formula & symmetry & system & method & remark & gallium-69 contact hyperfine constant [MHz] & dipolar hyperfine coupling T(⁶⁹Ga) (A∥ = A_iso + 2T) [MHz] \\
\hline
wurtzite GaN & P63mc, hexagonal & interstitial N (N_i), charge 0, spin 1/2, about Cs symmetry, nucleus: Ga with 4 N at 1.89 to 1.94 Å, 2.63 Å from the atom with the most spin, mean of 2 alike & r²SCAN on HSE06 geometries & the isotropic part lacks core polarization; in a test radical the isotropic part was over 25% off the all-electron value & 211 & 21.9 \\
InGaZnO4 & P2/m & Tc on Ga's site, Ga and Zn ordered in rows, charge +3, spin 1/2, about Cs symmetry, nucleus: Ga with 4 O at 1.84 to 1.91 Å, 3.3 Å from the atom with the most spin & HSE06 & the isotropic part lacks core polarization & 29.6 & 2.46 \\
beta-Ga2O3 & C2/m, monoclinic & interstitial C (C_i), charge +3, spin 1/2, about Cs symmetry, nucleus: Ga with 4 O at 1.79 to 1.97 Å, 2.4 Å from the atom with the most spin, mean of 2 alike & HSE06 & this charge is never the stable one; the isotropic part lacks core polarization & -46.7 & 3.90 \\
diamond cubic Si & - & Ga–Fe defect pair (Ga_Si–Fe_i), charge +1, spin 2, about Cs symmetry, nucleus: Ga with 4 Si at 2.34 to 2.49 Å and 1 Fe at 2.43 Å, part of the defect, 2.43 Å from the atom with the most spin & PBEsol on HSE06 geometries & the isotropic part lacks core polarization & -10.1 & -4.32 \\
cubic GaAs & - & N–vacancy defect pair (NAs–VAs), charge 0, spin 1/2, about C1 symmetry, nucleus: Ga with 3 As at 2.49 to 2.60 Å and 1 Ga at 2.90 Å, 4.12 Å from the atom with the most spin & HSE06 & this charge is never the stable one; the isotropic part lacks core polarization & 304 & 7.34 \\
wurtzite ZnO & P63mc & Ga on Zn's site next to a vacancy of Zn, charge +1, spin 1, about Cs symmetry, nucleus: Ga with 4 O at 1.81 to 1.90 Å, part of the defect, 4.77 Å from the atom with the most spin & HSE06 & the isotropic part lacks core polarization & -1.35 & 0.14 \\
alpha-quartz SiO2 & P3221 & C on O's site next to Ga on Si's site, charge 0, spin 1/2, about C1 symmetry, nucleus: Ga with 2 O at 1.75 to 1.77 Å and 1 C at 1.89 Å, part of the defect, 1.89 Å from the atom with the most spin & PBEsol on HSE06 geometries & the isotropic part lacks core polarization & -219 & 5.75 \\
zincblende GaP & F-43m, cubic & Ga monovacancy (VGa), charge -1, spin 1, about C3v symmetry, nucleus: Ga with 4 P at 2.33 to 2.39 Å, 4.44 Å from the atom with the most spin, mean of 3 alike & DD-PBE0 on HSE06 geometries & rough, as it's sensitive to the k-mesh; the isotropic part lacks core polarization & 5.26 & 1.11 \\